{"compound": "Si-O bond breaking by H2O, with assistance from NH3, in the water-solvated Si(OSiH3)2F-OSiH3 cluster model of SiO2", "system": "3 additional explicit water molecules, 1 M etchant, associative mechanism", "method": "LC-ωPBE-D3(BJ)/SMD//B3LYP-D4", "remark": "this method missed its lab check", "Gibbs free energy barrier at 25 °C (largest rise from the reactants or any preceding minimum) [kJ mol⁻¹]": 59.7, "log10 of the Eyring rate constant per bond (s⁻¹) at 25 °C and 1 M etchant": 2.3}
{"compound": "NH2/NH-terminated amorphous Si3N4 (4.3 NH2/nm², 4.3 NH/nm²)", "system": "H2O adsorbed on a full inhibitor layer of acetic acid (bound by AcOH + NH2* → C2H3O2* + NH3; 4.3 per nm²), supercell area of 1.16 nm²", "method": "optB88-vdW//r²SCAN+rVV10", "remark": "r2SCAN+rVV10 missed its lab check on layers' densities and losses; one patch of a glass that a learned potential made; the slab has a lower form", "molecular E_ads, negative for exothermic adsorption [eV]": -0.63}
{"compound": "amorphous InZnO_x (In/Zn = 2/1)", "system": "O atom (bonded to 2 In and 2 Zn at 2.07 to 2.11 Å), quenched sample no. 2, free of defects", "method": "LAK on r²SCAN geometries", "remark": "such values missed their lab check; a learned potential made the glass; the sign means little, as η is near 1", "¹⁷O quadrupolar coupling constant C_Q [MHz]": -3.06}
{"compound": "N in place of one Ta atom 3.7 Å below the N-terminated ε-TaN(10-11) surface", "system": "optimized geometry has N off its nominal site", "method": "BEEF-vdW on rescaled rev-vdW-DF2 geometries", "remark": "the same calculation in rev-vdW-DF2 missed its lab check on pure metals; metastable, as a structure with a displaced host atom lies over 1 eV lower", "formation energy of substitutional N at the Ta site relative to NH3(g) − 3/2 H2(g) and Ta(s) [eV]": 6.52}
{"compound": "solute Si at a Σ = 3 (110) twist boundary in BCC Mo", "system": "1 solute atom per 0.84 nm²", "method": "DFT-r2SCAN", "remark": "this method missed its lab check", "min E_seg vs. substitutional solute in bulk Mo (E_seg < 0: segregation favored) [eV]": -0.13}
{"compound": "the third intermediate in the aqueous cleavage of the Si-O bond of SiF3-OSi(OH)3 (a cluster model of SiO2) by HF", "system": "3 further explicit waters, etchant at 1 mol/L, associative path; at this point: adduct", "method": "B3LYP-D4/C-PCM", "length of the Si–O bond to the leaving group [Å]": 1.893}
{"compound": "pair of neutral Cr and Rh atoms in vacuum", "system": "energetically most favorable electronic state identified", "method": "scalar-relativistic r²SCAN", "HOMO level at 1.2 Å separation [eV]": -3.58, "HOMO level at 1.3 Å separation [eV]": -3.65, "HOMO level at 1.4 Å separation [eV]": -3.71, "HOMO level at 1.5 Å separation [eV]": -3.74, "HOMO level at 1.6 Å separation [eV]": -3.16, "HOMO level at 1.8 Å separation [eV]": -3.79}
{"compound": "diffusion of the pair of substitutional Cu and a vacancy on Ti sites in bulk rock-salt TiN", "method": "DFT-PBEsol", "remark": "not checked against measurements", "E_mig [eV]": 3.00}
{"compound": "Li and Si co-doped wurtzite GaN (2.08% and 4.17% of cation sites, respectively)", "system": "stress-free, Ga45Si2LiN48 SQS supercell, one configuration, monodomain", "method": "DFT-PBEsol", "remark": "not checked against measurements", "piezoelectric tensor component e33 [C/m²]": 0.76, "piezoelectric tensor component e31 [C/m²]": -0.43, "piezoelectric tensor component e15 [C/m²]": -0.30, "substrate-clamped piezoelectric coefficient (e31,f) [C/m²]": -0.62}
{"compound": "monoclinic P21/c Hf0.5Zr0.5O2 co-doped with La (12.5%) and W (6.25%) on the cation sublattice", "system": "fully relaxed, single Hf13Zr13La4W2O64 SQS", "method": "r²SCAN+rVV10", "remark": "the monoclinic phase is strongly distorted", "W effective coordination number": 5.7, "mean bond length around W [Å]": 1.911, "O effective coordination number": 2.9, "mean bond length around O [Å]": 2.106}
{"compound": "wurtzite-structure GaN with 33.3% of its cation sites occupied by Dy", "system": "fully relaxed, single Ga32Dy16N48 SQS", "method": "HSE06 on r²SCAN+rVV10 geometries", "remark": "this method missed its lab check; 4f levels left out", "calculated energy band gap (counting any defect levels) [eV]": 3.02}
{"compound": "Ru(0001) slab with an ordered (2×2) overlayer of O adatoms in threefold hcp positions (¼ monolayer)", "system": "surface Ru atom (bonded to O and 9 Ru, and to Sn of the adsorbate; 1.1 Å below the adsorbate-free surface's top heavy atom; one of 2 alike) beside reacted Sn(NMe2)4 (split into C6H18N3Sn (on Ru) and C2H6N (on Ru)), surface coverage 0.99 nm⁻²", "method": "r²SCAN ΔSCF on r²SCAN+rVV10 geometries", "remark": "its lab check passed, but had no case like this; other products may be lower", "binding energy of the Ru 3d5/2 photoemission line (zero at the Fermi level, calibrated using one measured line) [eV]": 279.96, "Ru 3d5/2 relative binding energy (substrate line set to zero) [eV]": -0.04, "Ru 3d5/2 initial-state shift vs. the substrate line [eV]": 0.00, "relaxation contribution to the Ru 3d5/2 chemical shift with respect to the substrate peak [eV]": -0.04}
{"compound": "ion-pair production in the gas phase (e + CF3CN → N⁺ + CF3C⁻ + e)", "system": "parent molecule: trifluoroacetonitrile", "method": "r²SCAN-D4//ωB97X-D3(BJ)", "remark": "not checked against measurements", "0 K thermochemical threshold energy [eV]": 21.11}
{"compound": "AlH3F adsorbed on Al-terminated Al3Ta(110)", "method": "optB88-vdW//rev-vdW-DF2", "remark": "the same calculation in rev-vdW-DF2 missed its lab check; some starts fell apart, so it may be short-lived", "formation energy relative to Al(s), HF(g) and H2(g) [eV]": -2.67}
{"compound": "a-TiO2 with a surface OH coverage of 4.1 per nm²", "system": "reaction MoCl5 → MoCl4* + Cl* (with one of the surface's O pulled off it and onto the Mo), supercell area of 1.46 nm²", "method": "r²SCAN+rVV10", "remark": "one patch of a glass that a learned potential made; other bonds change too", "final-state (FS) bond length of the new Mo–O bond [Å]": 1.65, "final-state (FS) bond length of the new Cl–Ti bond [Å]": 2.28}
{"compound": "reaction AlCpI* → AlI* + (Cp)* on Al-terminated θ-CuAl2(001)", "method": "rev-vdW-DF2", "remark": "this method missed its lab check", "activation barrier relative to the adsorbed reactant [eV]": 0.23}